Computed values

the La4RuAu (001) surface [C2/c] (12.2 Å film) was studied in r²SCAN, where its specific surface energy equals 0.92 J m-2. Within HSE06, the LiBa2AlS4 (001) surface [P21/m] (15.6 Å film) is found to have a specific surface energy of 0.50 J m-2. Within r²SCAN, the Nb3B2 (101) surface [P4/mbm] (8.7 Å film) is found to have a specific surface energy of 3.45 J m-2. The (11-20) surface of NaLiBe2As2 [P-3m1] (9.5 Å film) was studied in r²SCAN, where its specific surface energy equals 0.66 J m-2. the Hf3C2 (11-20) surface [R-3m] (9.8 Å film) was studied in PET-OMAD-S (machine-learned potential), where its specific surface energy equals 2.81 J m-2. the TiMo (010) surface [Pmmn] (4.4 Å film) was studied in r²SCAN, where its specific surface energy equals 2.46 J m-2. Within r²SCAN, the LaSnO (100) surface [P4/nmm] (6.1 Å film) is found to have a specific surface energy of 0.65 J m-2. Within r²SCAN, the BaAs3 (010) surface [P21/c] (3.9 Å film) is found to have a specific surface energy of 0.50 J m-2. the PdZrAs2 (101) surface [P4/nmm] (14.2 Å film) was studied in MS-PBEl (remark: doubtful: it includes the strain energy of another functional's geometry), where its specific surface energy equals 1.12 J m-2. Within PET-OMat-S (machine-learned potential), the UAg2Tl2Se4 (010) surface [C2/m] (8.3 Å film) is found to have a specific surface energy of 0.38 J m-2. the Sr2ZnNBi (010) surface [P21/m] (6.3 Å film) was studied in r²SCAN+D3(BJ)-ATM, where its specific surface energy equals 0.90 J m-2. the Ag2AlF5 (010) surface [Immm] (14.0 Å film) was studied in HSE06, where its specific surface energy equals 0.49 J m-2. Within PET-OMAD-S (machine-learned potential), the RhNi4Al5 (110) surface [P4/mmm] (8.2 Å film) is found to have a specific surface energy of 1.67 J m-2. Within HSE06, the (11-20) surface of B2PSb [R3m] (6.9 Å film) (remark: doubtful: it includes the strain energy of another functional's geometry) is found to have a specific surface energy of 1.19 J m-2. Within PET-OMat-S (machine-learned potential), the BaHfAs2 (11-20) surface [P63/mmc] (8.0 Å film) is found to have a specific surface energy of 0.61 J m-2. Within LDA+SOC, the vanadium monoxide (001) surface [P4/nmm] (13.4 Å film) (remark: doubtful: it includes the strain energy of another functional's geometry) is found to have a specific surface energy of 1.09 J m-2.